Calculated properties

[PBE+D3(BJ)] Bi₄Se₅Te [C2/m], 2D sheet, 2-layer slab: electron affinity = 5.00 eV
[HSE06+D3(BJ)] MgI2, sheet: electron affinity = 2.51 eV
[HSE06@PBE] baddeleyite-type NbNO [P2₁/c], (010) surface plane, film thickness 10.0 Å: electron affinity = 1.91 eV
[r2SCAN] Na5LiC6 [Imm2], (010) surface, 12.1 Å film: electron affinity = 1.14 eV
[revTPSS] SnSSe [P3m1], 2D sheet, 2-layer slab: electron affinity = 5.45 eV
[PBE0@PBE] hafnium oxysulfide [P2₁3], (001) surface plane, film thickness 8.4 Å: electron affinity = 2.10 eV
[RPBE] cesium cadmium tribromide [P6₃/mmc], (101̄0) surface plane, film thickness 13.2 Å: electron affinity = 2.48 eV
[PBE+D3(BJ)] HfSnS4 [C2/m], sheet, 2 layers: electron affinity = 6.20 eV
[PBE] alpha-GeTe [R3m], (11-20) surface, 4.2 Å film: electron affinity = 3.78 eV; vs expt.: GeTe (R3m): electron affinity 4.2 eV (2e+20 carriers per cm³, from Al-Al2O3-GeTe junction, tunnelling)
[PBEsol] magnesium zinc oxide (MgZn₂O₃) [C2], (100) surface plane, film thickness 9.7 Å: electron affinity = 3.90 eV
[r2SCAN] LaSO [Cmce], (110) surface plane, film thickness 8.1 Å: electron affinity = 1.60 eV
[PBE] tin silicide (SnSi) [Pmma], (100) surface plane, d_slab = 4.3 Å, hydrogen termination: electron affinity = 3.89 eV
[optB88-vdW] indium gallium phosphide (In₂GaP₃) [P3m1], (112̄0) surface plane, film thickness 4.1 Å: electron affinity = 3.62 eV
[LDA] niobium nitride (Nb₃N₅) [Cmcm], (001) surface plane, film thickness 15.5 Å: electron affinity = 4.11 eV
[PBE] orthorhombic zinc monoantimonide, (100) surface plane, film thickness 9.4 Å: electron affinity = 3.95 eV
[rev-vdW-DF2] Sr2PdO3, (001) film, about 13 Å thick, with Ca for the outermost Sr: electron affinity = 3.40 eV
[PBEsol] Al₂PAs [P3m1], (112̄0) surface plane, film thickness 11.8 Å: electron affinity = 3.99 eV
[PBE] tantalum vanadium oxide (TaVO₅) [P2₁/m], (010) surface plane, film thickness 7.5 Å: electron affinity = 4.98 eV
[MS2] CdHgSeTe [R3m], (112̄0) surface plane, film thickness 6.7 Å: electron affinity = 4.23 eV
[PBE] Al2GaP2As [P3m1], (11-20) surface, 7.9 Å film: electron affinity = 4.20 eV
[r²SCAN+D3(BJ)] Ge₅SiAsP₅ [Cm], 2D sheet, 1-layer-thick film (remark: doubtful): electron affinity = 4.02 eV
[PBEsol] Li2SiO3 [Cmc21], (110) surface, 9.3 Å film: electron affinity = 1.49 eV
[PBE+D3(BJ)] gold gallium telluride (AuGaTe₂) [P3m1], (112̄0) surface plane, film thickness 8.8 Å: electron affinity = 4.17 eV
[optB88-vdW] zirconium hafnium sulfide (ZrHf₂S₆), 2D sheet: electron affinity = 5.53 eV
[PBEsol] titanium(IV) oxide(B) [C2/m], (100) surface plane, film thickness 5.9 Å: electron affinity = 4.62 eV; vs expt.: TiO2 (phase not stated): electron affinity 3.9 eV
[revPBE] zinc-blende SiGe, (110) surface plane, d_slab = 7.9 Å, hydrogen termination: electron affinity = 3.23 eV
[PBE] gold tungsten sulfide (Au₂WS₄) [P4̄2m], 2D sheet, 2-layer slab: electron affinity = 4.04 eV
[PBE+D3(BJ)] indium gallium aluminum nitride (InGaAl₂N₄) [Cm], (010) surface plane, film thickness 6.4 Å: electron affinity = 3.97 eV
[LDA] cadmium zinc telluride (CdZnTe₂) [P3m1], (112̄0) surface plane, film thickness 8.8 Å: electron affinity = 3.97 eV
[PBEsol] Sn₃Ge₂Si [P3m1], (112̄0) surface plane, d_slab = 4.3 Å, hydrogen termination: electron affinity = 3.37 eV
[PBE] zircon-type ScAsO4 [I41/amd], (110) surface, 9.7 Å film: electron affinity = 4.69 eV
[r2SCAN] β-carborundum, (110) surface plane, d_slab = 6.2 Å, hydrogen termination: electron affinity = 2.52 eV